Calculations on Ru2NbGa [P4/mmm] with r2SCAN yield a reflectance (450 nm) of 55 %, a reflectance (550 nm) of 58 %, a reflectance (633 nm) of 56 % and a reflectance (650 nm) of 55 %. Calculations on Sr3Al2P4 [Pnnm] with r2SCAN+rVV10 yield an electron mass (along c) of 0.14 m_e, an electron mass (along b) of 1.2 m_e and an electron mass (along a) of 1.5 m_e. Calculations on Cs2NaTl3Br6 [C2/m] with r2SCAN+rVV10 yield a mean Bader charge (Cs) of 0.82 e, a mean Bader charge (Na) of 0.89 e, a mean Bader charge (Tl) of 0.67 e and a mean Bader charge (Br) of -0.76 e. Calculations on Fe4Rh3 [I4/mmm] with r2SCAN yield a width of hyperbolic range of 0.00 eV and a mean interband ε2 from 800 to 2500 nm of 40. Calculations on C6H5BrN2O2 [Pna21] with r2SCAN+rVV10 yield an electron effective mass of 14.00 m_e. With r2SCAN, we obtain for Ca2Pt4Sn3 [Cmce] a colour CIELAB (L*) of 78, a colour CIELAB (a*) of 4, a colour CIELAB (b*) of 11 and a colour CIELAB (C*) of 12. With r2SCAN, we obtain for the 193Ir Mössbauer spectrum of Ti2CoNiIr2Al2 [P-4m2] a mean isomer shift against Ir metal of 1.39 mm/s. With r2SCAN, we obtain for Y3RhPt2InSn2 [Amm2] a states at the Fermi level per eV per atom of its element (Sn 5p) of 0.34. Calculations on MgNiGa4 [Cmcm] with r2SCAN yield an interband ε2 (3 eV) of 17 and an interband ε2 (5 eV) of 5.9. With r2SCAN, we obtain for Sc2Cu2Zn [Immm] a quadrupole coupling size (Cu) of 33.5 MHz, a highest NQR line (Cu) of 16.8 MHz, a field gradient Vzz (Zn) of 5.75 ×10²¹ V/m², a field gradient's asymmetry (Zn) of 0.15, a quadrupole coupling size (Zn) of 17.0 MHz and a highest NQR line (Zn) of 5.06 MHz. Calculations on Ba2CaPdO6 [Fm-3m] with r2SCAN yield a states at the Fermi level per eV per atom of its element (Ba 5d) of 0.12, a states at the Fermi level per eV per atom of its element (Ca 3d) of 0.051, a states at the Fermi level per eV per atom of its element (Pd 4d) of 1.24 and a states at the Fermi level per eV per atom of its element (O 2p) of 0.95. Calculations on Rb2LaF6 [P-62m] with r2SCAN yield a states at the Fermi level per eV per atom of its element (La 5d) of 0.004, a states at the Fermi level per eV per atom of its element (La 4f) of 0.004 and a states at the Fermi level per eV per atom of its element (F 2p) of 1.52. With r2SCAN, we obtain for Mn5Co6Ga [Cmmm] a plasma frequency of 2.84 eV, a rms Fermi velocity of 2.47 ×10⁵ m/s, a resistivity times mean free path of 17.0 ×10⁻¹⁶ Ω m², a lowest plasma frequency of 2.70 eV, a highest plasma frequency of 3.07 eV and a resistivity times mean free path along best axis of 14.7 ×10⁻¹⁶ Ω m². With r2SCAN, we obtain for Sr2FeScAsO3 [P4/nmm] a mean Bader charge (Sr) of 1.55 e, a mean Bader charge (Fe) of 0.52 e, a mean Bader charge (Sc) of 2.00 e, a mean Bader charge (As) of -1.25 e and a mean Bader charge (O) of -1.46 e. Calculations on Y3CoNi2 [Pnma] with r2SCAN yield a volume of 20.6 Å³/atom. With r2SCAN+U, we obtain for Na2CeNpCl8 [P-1] a formation energy of -2.37 eV/atom. Calculations on Cs3Er2I9 [P63/mmc] with r2SCAN+rVV10 yield a mean Bader basin volume (Cs) of 42.6 Å³, a mean Bader basin volume (Er) of 16.1 Å³ and a mean Bader basin volume (I) of 51.9 Å³. With r2SCAN, we obtain for CrCoAl5 [P4/mmm] a formation energy of -0.25 eV/atom. With r2SCAN + SOC, we obtain for KNa3Ag2Sb2 [Pm] a valence spin splitting of 0.00 meV, a conduction spin splitting of 0.00 meV and a conduction spin splitting coefficient α of 0.06 eV Å. With r2SCAN + SOC, we obtain for ordered Ba0.5Sr0.5Te0.5Se0.5 [R3m] a valence split off energy of 0.68 eV, a valence spin splitting of 0.00 meV and a conduction spin splitting of 0.00 meV. With r2SCAN, we obtain for Ac3Cu2AlO9 [P-3m1] a quadrupole coupling size (Al) of 0.373 MHz and a highest NQR line (Al) of 0.112 MHz. Calculations on C2H4LiN5O6 [C2/c] with HSE06 yield a calculated least direct gap of 4.14 eV and a calculated band gap with spin-orbit coupling of 4.08 eV. Calculations on BaAl2O4 [P212121] with r2SCAN yield a field gradient Vzz (Ba) of 10.4 ×10²¹ V/m², a field gradient's asymmetry (Ba) of 0.82, a quadrupole coupling size (Ba) of 59.1 MHz and a highest NQR line (Ba) of 32.7 MHz. With HSE06, we obtain for CsTl2Sb [Cmcm] a calculated band gap of 0.00 eV.